Computed values

| crystal | space group | case | functional | remark | result | measured |
|---|---|---|---|---|---|---|
| SrCa2Se3 | P-3m1 | - | r2SCAN+rVV10 | - | average self-force constant of Sr 88 N/m; average self-force constant of Ca 77 N/m; average self-force constant of Se 82 N/m | - |
| anhydrite-type NaClO4 | - | - | DFT-r2SCAN | - | maximum phonon frequency 1207 cm⁻¹; highest longitudinal-optic mode frequency at the Brillouin zone centre 1207 cm⁻¹; mean vibrational frequency 456 cm⁻¹; TD derived from the average phonon frequency 876 K; width of the largest phonon bandgap 301 cm⁻¹; E_ZPE 84.9 meV per atom | - |
| wolframite-type ScTaO4 | P2/c | - | DFT-r2SCAN | - | centroid of the Sc-projected phonon DOS 272 cm⁻¹; centroid of the Ta-projected phonon DOS 179 cm⁻¹; centroid of the O-projected phonon DOS 457 cm⁻¹ | - |
| CuAu-ordered CuAlSe2 | - | - | r2SCAN+rVV10 | - | energy above the convex hull 100 meV per atom; cohesive energy of the solid 3.96 eV atom⁻¹; density 4.85 g/cm3 | CuAlSe2 (chalcopyrite, I-42d): density = 4.7 g/cm³ |
| BiInTe2 | R3m | holes | HSE06 + SOC | - | (PF/τ)_max (300 K) 12 ×10¹⁰ W/(m K² s); (PF/τ)_max (600 K) 42 ×10¹⁰ W/(m K² s); (PF/τ)_max (900 K) 77 ×10¹⁰ W/(m K² s) | - |
| CuPt-ordered GaAlAs2 | R3m, no. 160 | - | r2SCAN + SOC | - | S (undoped, 900 K) -418 μV K⁻¹ | - |
| AuAlTe2 | Pccm | electrons | r2SCAN + SOC | - | S (300 K, doping 1e+18 cm⁻³) -355 μV K⁻¹; S (300 K, doping 1e+19 cm⁻³) -171 μV K⁻¹; S (300 K, doping 1e+20 cm⁻³) -52 μV K⁻¹ | - |
| Cu3TaTe3S | R3m, no. 160 | - | r2SCAN+rVV10 | - | Cu RMS displacement per axis at 298 K 0.116 Å; Ta RMS displacement per axis at 298 K 0.082 Å; Te RMS displacement per axis at 298 K 0.100 Å; S RMS displacement per axis at 298 K 0.101 Å | - |
| CaCuScTe3 | P2_1/m, no. 11 | - | r2SCAN + SOC | The undoped crystal's own electrons and holes change the coefficient by 10 μV/K or more up to 10¹⁸ per cm³ at 300 K, up to 10¹⁹ at 600 K and up to 10²⁰ at 900 K, and the second set's often at heavier doping and lower temperature too. Those values, of which some even have their sign reversed, hang on the gap, and on giving electrons and holes the same relaxation time. r2SCAN usually makes a gap too narrow. HSE06 gives these bands a gap of 0.70 eV | thermopower of the undoped material at room temperature assuming DOS-proportional scattering 143 μV K⁻¹; thermopower of the undoped material at 600 K assuming DOS-proportional scattering -4 μV K⁻¹; thermopower of the undoped material at 900 K assuming DOS-proportional scattering -50 μV K⁻¹ | - |
| Mg2SeS | P-4m2 | - | DFT-r2SCAN | - | distance between the nearest magnesium and sulfur atoms 2.47 Å; distance between the nearest magnesium and selenium atoms 2.56 Å | - |
| Ag2FeGaO4 | P-3m1, no. 164 | at a temperature of 300 K | r2SCAN+U | - | median phonon MFP for thermal transport 50 nm; κ-weighted median phonon speed 3.6 km/s; median relaxation time of heat-carrying phonons 14 ps | - |
| YRh2Ge2 | I4/mmm, no. 139 | - | DFT-r2SCAN | - | vibrational Helmholtz free energy at 50 K 31 meV per atom; vibrational Helmholtz free energy at 100 K 28 meV per atom; vibrational Helmholtz free energy at 200 K 10 meV per atom; vibrational Helmholtz free energy at 298 K -19 meV per atom; vibrational Helmholtz free energy at 600 K -151 meV per atom; vibrational Helmholtz free energy at 1000 K -385 meV per atom | - |
| CdGa4P4S | R3m, no. 160 | mobile electrons | HSE06 + SOC | - | S (600 K, doping 1e+18 cm⁻³) -640 μV K⁻¹; S (600 K, doping 1e+19 cm⁻³) -442 μV K⁻¹; S (600 K, doping 1e+20 cm⁻³) -247 μV K⁻¹; S (600 K, doping 1e+21 cm⁻³) -82 μV K⁻¹ | - |
| chalcopyrite BeSnP2 | - | - | DFT-r2SCAN | - | average self-force constant of Be 130 N/m; average self-force constant of Sn 201 N/m; average self-force constant of P 184 N/m | - |
| Hf2TiN | Immm, no. 71 | - | DFT-r2SCAN | - | Hf rms displacement from equilibrium along a, ⟨u_a²⟩^(1/2), at 298 K 0.060 Å; √⟨u_b²⟩ of Hf at 298 K 0.070 Å; rms displacement of Hf along c at 298 K 0.058 Å; Ti rms displacement from equilibrium along a, ⟨u_a²⟩^(1/2), at 298 K 0.070 Å; √⟨u_b²⟩ of Ti at 298 K 0.053 Å; rms displacement of Ti along c at 298 K 0.082 Å | - |
| Sr2CaP4 | Fdd2, no. 43 | - | r2SCAN+rVV10 | - | vibrational Helmholtz free energy at 50 K 36 meV per atom; vibrational Helmholtz free energy at 100 K 33 meV per atom; vibrational Helmholtz free energy at 200 K 16 meV per atom; vibrational Helmholtz free energy at 298 K -11 meV per atom; vibrational Helmholtz free energy at 600 K -136 meV per atom; vibrational Helmholtz free energy at 1000 K -360 meV per atom | - |
| Mg2ZnO3 | Cmc2_1, no. 36 | hole transport | HSE06 + SOC | - | S (300 K, doping 1e+18 cm⁻³) 636 μV K⁻¹; S (300 K, doping 1e+19 cm⁻³) 438 μV K⁻¹; S (300 K, doping 1e+20 cm⁻³) 250 μV K⁻¹; S (300 K, doping 1e+21 cm⁻³) 119 μV K⁻¹ | - |
| Sr2CrN3 | P-1, no. 2 | - | r2SCAN + SOC | The undoped crystal's own electrons and holes change the coefficient by 10 μV/K or more up to 10¹⁸ per cm³ at 600 K and up to 10¹⁹ at 900 K, and the second set's often at heavier doping and lower temperature too. Those values, of which some even have their sign reversed, hang on the gap, and on giving electrons and holes the same relaxation time. r2SCAN usually makes a gap too narrow. HSE06 gives these bands a gap of 1.94 eV | intrinsic carrier concentration at 600 K 9.2e+16 per cm³; intrinsic carrier concentration at 900 K 3.3e+18 per cm³ | - |
| MgCdS2 | P3m1, no. 156 | - | DFT-r2SCAN | - | average LO phonon energy 43 meV | - |
| Sc5AsSe4 | Immm, no. 71 | Se 3d core-level photoemission, reference: 2H-NbSe2, in space group 194 | DFT-r2SCAN | - | binding energy with respect to EF 55.35 eV; shift in binding energy 2.25 eV; initial-state BE shift 1.87 eV; screening contribution to the core-level shift 0.38 eV | - |
| Ba4SnS5 | I4, no. 79 | - | r2SCAN+rVV10 | - | formation energy -2.0 eV atom⁻¹ | - |
| EuYbSi4N7 | P63mc | - | DFT-r2SCAN | - | distance between the nearest silicon and nitrogen atoms 1.70 Å; distance between the nearest ytterbium and nitrogen atoms 2.28 Å; distance between the nearest europium and nitrogen atoms 2.87 Å | - |
| PbAs2O4 | P2_1/c, no. 14 | - | DFT-r2SCAN | - | Frohlich constant for electrons 2.78; electron polaron binding energy Ep 126 meV; e⁻ polaron eff. mass 1.6 mₑ; αh 3.49; hole polaron stabilization energy 172 meV; average LO phonon energy 45 meV | - |
| NaCdVO4 | Cmcm | - | DFT-r2SCAN | - | theoretical band-gap energy 3.6 eV | - |